Simulation summary

iron rhodium sulfide (FeRhS₄) [P2₁/c, no. 14], (010) surface, 11.0 Å film by r2SCAN → electron affinity 4.73 eV